{"compound": "low-density a-InGaZnO₄ (ρ = 5.24 g/cm³)", "system": "Ga atom (bonded to 4 O; 3.52 Å from the defect) at an O vacancy holding one H (charge +1; as H on metal; the missing O was bonded to 1 In, 1 Ga and 1 Zn; nearest metals Ga at 1.6 Å, Zn at 2.1 Å, In at 2.5 Å, Zn at 3.0 Å and In at 3.6 Å)", "method": "DFT (r2SCAN)", "remark": "such values missed their lab check; a learned potential made the glass", "C_Q(⁷¹Ga) [MHz]": 11.0, "electric-field-gradient (EFG) asymmetry η": 0.47}